Task: estimate the LAK on r2SCAN geometries result for an O atom (bonded to 1 In, 1 Ga and 2 Zn; 2.73 Å from the defect) at interstitial H (charge -1; as a hydroxyl; nearest metals Zn at 2.3 Å, In at 2.5 Å, In at 2.6 Å, In at 2.7 Å and In at 2.9 Å) in amorphous InGaZnO4 quenched at 270 K/ps (remark: such values missed their lab check; a learned potential made the glass; metals trap two of the electrons, and in HSE06 such forms are almost never as stable as charge +1).
Answer: electric quadrupole coupling constant C_Q of the O-17 nucleus -4.18 MHz

Q: What does DFT-r2SCAN give for an O atom (bonded to 1 In, 1 Ga and 1 Zn at 1.82 to 2.06 Å) in amorphous InGaZnO_x (In/Ga/Zn molar ratio 2/1/1) (non-defective cell, melt-quench realization 7) (remark: such values missed their lab check; a learned potential made the glass)?
A: The electric quadrupole coupling constant C_Q of the O-17 nucleus is 5.23 MHz and the η_Q is 0.54.